{"compound": "bare Ru(0001) vs. a-SiO2 (4.1 OH/nm²)", "system": "initial uptake of (2,4-dimethylpentadienyl)(ethylcyclopentadienyl)ruthenium after the inhibitor acetylacetone (enol) (100 Pa; a layer with a one-molecule gap in each cell wherever it stays), p_precursor = 10 Pa", "method": "transition-state theory on optB88-vdW//r2SCAN+rVV10 (no better than guessing on published processes)", "remark": "r2SCAN+rVV10 missed its lab check on sticking probabilities; first steps on ideal surfaces, not a film's selectivity; one patch of a glass that a learned potential made; the limits are for a further step that takes 1 s or no time; the slab has a lower form; this approach missed its lab check on selectivity; uptake on Ru(0001) may be too high; uptake on SiO2 is rough", "log10 uptake-rate ratio, Ru(0001) over SiO2, at 150 °C (lower bound)": 0.0, "upper estimate of log10 of the uptake rate on Ru(0001) relative to SiO2 at 150 °C": 4.2}